- CaLa2Cd3 in P4/mmm: SevenNet-0 (machine-learned potential) c$_{44}$ 15.22 GPa, Poisson's ratio (Voigt–Reuss–Hill average) 0.378, aggregate compressional wave velocity V$_P$ 2.883 km s⁻¹, shear sound speed (polycrystalline) 1.276 km s⁻¹, elastic Debye temperature θ$_D$ 137.9 K
- TiRhPdCu in Pmmm: DFT (LDA) (remark: doubtful: it includes the strain energy of another functional's geometry) formation energy from the elements -0.6 eV per atom
- CsK$_3$Pb$_4$O$_6$ in R3: DFT-r2SCAN hole conductivity effective mass (directional harmonic mean) 0.361 mₑ, maximum zone-centre vibrational frequency of the computational cell 578.3 cm^-1, excess enthalpy over a mechanical mixture of I213 K$_2$Pb$_2$O$_3$ and I213 Cs$_2$Pb$_2$O$_3$ 14.97 meV atom⁻¹
- Ti$_3$ZnIn$_2$ in P4/mmm: BEEF-vdW DOS near E$_F$ (about ±0.4 eV) 1.009 states/eV per atom